{"formula": "ZrSnS2Se2", "sg": "#164", "xc": "LAK", "remark": "doubtful: it includes the strain energy of another functional's geometry", "ΔEf [eV per atom]": -1.04}